We ran r2SCAN+D3(BJ) on SiS2-type beryllium chloride (under biaxial strain of -2% in the (100) plane) and found that its energy relative to the unstrained structure is 2.719 meV atom⁻¹ and its mean biaxial stress (tension positive) is -1.020 GPa.
When Fe (iron) in No. 139 (under biaxial strain of -1% in the (100) plane) is calculated with PET-OMat-S (machine-learned potential) (remark: doubtful), the energy relative to the unstrained structure is 2.320 meV atom⁻¹ and the mean biaxial stress (tension positive) is -4.073 GPa.